{"formula": "Pt2Ta2TiHfS12", "sg": "P1", "xc": "BEEF-vdW", "remark": "doubtful: it includes the strain energy of another functional's geometry", "energy of mixing from HfTaPtS6 and TiTaPtS6 in the Cm structure [meV/atom]": -5.409}